Calculated properties

Ta3VW2 in P4/mmm was studied in r2SCAN meta-GGA, where its mean Bader charge (Ta) equals 0.43 e, its mean Bader charge (V) equals 0.29 e and its mean Bader charge (W) equals -0.80 e.
Ti6VRh5 in Immm was studied in r2SCAN meta-GGA, where its mean Bader charge (Ti) equals 1.33 e, its mean Bader charge (V) equals -0.11 e and its mean Bader charge (Rh) equals -1.57 e.